First-principles data

According to PBEsol on HSE06 geometries, Ca on Ga's site next to a vacancy of O in β-Ga2O3 (C2/m) (charge +2, spin 1/2, on the Ga site with 4 O at a mean 1.84 Å and the O site with 3 Ga at a mean 1.91 Å, about C1 symmetry, nucleus: Ga with 4 O at 1.82 to 1.85 Å, 3.33 Å from the atom with the most spin) has a quadrupole coupling eQVzz/h of ⁶⁹Ga of 17.3 MHz and a net spin on the atom (in its Voronoi cell) of -0.001 electrons. According to vdW-DF2, adsorbed ethanol on the bare (10-10) surface of ruthenium (coverage 1.09 per nm², intact) (remark: the same calculation in r2SCAN+rVV10 missed its lab check) has an adsorption energy (negative if bound) of -0.77 eV. At the HSE06 on r²SCAN geometries level, AlN (space group P63mc) doped with 3.0×10²¹ cm⁻³ Te (6.25% of the N sublattice) (periodic array of neutral dopants, at the undoped r2SCAN lattice, no spin-orbit coupling) (remark: not checked against measurements; the structure may be peculiar to so small a cell) shows a calculated mean energy of the second-lowest majority-spin impurity band in the gap (above the valence band edge) of 0.87 eV, a calculated bottom of the second-lowest majority-spin impurity band in the gap (above the valence band edge) of 0.15 eV, a calculated top of the second-lowest majority-spin impurity band in the gap (above the valence band edge) of 1.40 eV, a filling of the second-lowest majority-spin impurity band in the gap of 100 %, a share on Te of the second-lowest majority-spin impurity band in the gap of 48 % and a share on Te's neighbors of the second-lowest majority-spin impurity band in the gap of 10 %. At the HISS + transition-state theory with a kT/h prefactor level, V_O near the interface of amorphous SiO2 deposited on monolayer MoS2 (4.5 Å into the amorphous SiO2 from interface 1, total charge 0, reaction: Si-Si + H2O → Si-OH + H-Si) (remark: one path at one site in one model; may include a change elsewhere in the stack; the products have a lower arrangement; not checked against measurements) shows a log10 of the zero-point-corrected reverse rate per second (at 125 °C) of -25.5 and a log10 of the zero-point-corrected reverse rate per second (at 400 °C) of -9.6.